Computed values

formula	space group	method	strongest infrared line [cm-1]	strongest infrared line's intensity [km/mol]	total infrared intensity [km/mol]	highest polar longitudinal frequency [cm-1]
La3Ge6N11	P4bm	r²SCAN	723	3924	23266	1008
LiTiSi2O6	C2/c	r²SCAN+U and HSE06	867	1424	8827	1184
monoclinic Cu<sub>2</sub>Ru<sub>3</sub>O<sub>8</sub>	C2/m, monoclinic	PBEsol+U	520	2026	7866	738
MnSb2O4	P42/mbc	r²SCAN+U and HSE06	541	1506	4998	705
rhombohedral samarium(III) formate	R3m, rhombohedral	r²SCAN	1599	4015	7196	3052
orthorhombic vanadia	Pnma, orthorhombic	r²SCAN+rVV10 and r²SCAN	514	2555	9667	1111
Ca2MgCrN4	Pmn21	r²SCAN	632	2365	8977	936
ilmenite-type NiMnO<sub>3</sub>	-	PBEsol+U	519	2141	3668	683